Formula & Symmetry & Case & Theory & Result \\
\hline
Zr3SiO8 & P-43m & neutral Zr vacancy, 48-atom cell, from the pure elements & DFT-PBEsol & E$_f$ 16.38 eV \\
C49 TiSi2 & Cmcm & (001) surface, 7.1 Å film & revPBE & density of states N(E) averaged over approximately E$_F$ ± 0.2 eV 0.443 states/eV per atom \\